DFT results

1. trigonal ordered Ga0.5Al0.5As(11-20) surface (space group P-3m1, no. 164), film thickness 9.4 Å: DFT-PBEsol (remark: doubtful: the cell's symmetry or starting geometry may have kept it from a lower structure) work function φ 5.20 eV
2. tetragonal CrFePd2Pt4 (space group P4/mmm, no. 123): DFT-PBEsol ΔHf -0.16 eV per atom
3. Y3Cu4Si4 (space group Immm): DFT-PBEsol ΔHf -0.70 eV per atom
4. hexagonal AlMnPt(11-20) surface (space group P6_3/mmc, no. 194), film thickness 4.3 Å: MACE-MPA-0 (machine-learned potential) specific surface energy 1.46 J m-2